First-principles data

We ran r2SCAN+U and HSE06 on CrVF6 (R-3) and found that its highest polar LO phonon frequency is 706 1/cm.
When silicon(IV) selenide (SiSe2) (P2_1/c, monoclinic) (for T = 300 K) is calculated with r2SCAN+rVV10, the heat-carrier mean free path (median) is 22 nm, the median group velocity of heat-carrying phonons is 1.5 km/s and the thermal-conductivity-weighted median phonon lifetime is 13 ps.
We ran r2SCAN+SOC on electrons in LaZr3F15 (R3m) (remark: The electrons are so heavy that they may hop rather than move in bands, which the calculation assumes) and found that its thermoelectric power (TEP) at 600 K with doping of 1e+18 per cubic centimetre is -833 μV K⁻¹, its thermoelectric power (TEP) at 600 K with doping of 1e+19 per cubic centimetre is -635 μV K⁻¹, its thermoelectric power (TEP) at 600 K with doping of 1e+20 per cubic centimetre is -436 μV K⁻¹ and its thermoelectric power (TEP) at 600 K with doping of 1e+21 per cubic centimetre is -236 μV K⁻¹.
When CaRu2P2 (I4/mmm, tetragonal) is calculated with HSE06+SOC, the intrinsic conductivity per unit relaxation time (σ/τ) at T = 300 K is 430 ×10¹⁸ per Ω m s, the intrinsic conductivity per unit relaxation time (σ/τ) at T = 600 K is 430 ×10¹⁸ per Ω m s and the intrinsic conductivity per unit relaxation time (σ/τ) at T = 900 K is 430 ×10¹⁸ per Ω m s.
We ran r2SCAN+SOC on MgCd2O3 (Cmc21) (remark: The undoped crystal's own electrons and holes change the coefficient by 10 μV/K or more up to 10¹⁸ per cm³ at 900 K, and the second set's often at heavier doping and lower temperature too. Those values hang on the gap, and on giving electrons and holes the same relaxation time. r2SCAN usually makes a gap too narrow. HSE06 gives these bands a gap of 2.27 eV) and found that its ni at 900 K is 4.2e+16 cm^-3.
We ran HSE06+SOC on hole transport in Ag2Al2Se3S (C2, monoclinic) and found that its thermoelectric power (TEP) at 600 K with doping of 1e+18 per cubic centimetre is 733 μV K⁻¹, its thermoelectric power (TEP) at 600 K with doping of 1e+19 per cubic centimetre is 535 μV K⁻¹, its thermoelectric power (TEP) at 600 K with doping of 1e+20 per cubic centimetre is 341 μV K⁻¹ and its thermoelectric power (TEP) at 600 K with doping of 1e+21 per cubic centimetre is 163 μV K⁻¹.
When AlCr5S8 (F-43m, cubic) is calculated with r2SCAN, the volume is 18.2 Å3/atom.
When HgBeTe2 (Pna2_1, orthorhombic) (for T = 300 K) is calculated with r2SCAN+rVV10, the lattice thermal conductivity (kL) is 1.5 W/m·K, the lattice contribution to thermal conductivity in the isotopically pure limit is 1.5 W/m·K, the lattice thermal conductivity at a grain size of 100 nm is 0.75 W/m·K, the phonon thermal diffusivity is 1.1 mm²/s, the heat capacity at constant volume (Cv) is 1.36 MJ/(m³ K) and the heat-capacity-weighted mean anharmonic linewidth relative to frequency (%) is 2.2.